DFT results

dissociation of adsorbed HCOOH into adsorbed HCOO and H on Ru(10-15) with 1.8 preadsorbed ethylbenzene molecules per nm², 1.69 nm² cell, PhEt: ethylbenzene
functional: rev-vdW-DF2
O-H bond length in the transition state (breaking bond): 1.35 Å
magnitude of the TS imaginary frequency with the slab atoms held fixed: 1348 1/cm
net Bader charge on the adsorbate in the activated complex: -0.77 e
ZPE correction to Ea,fwd: -0.21 eV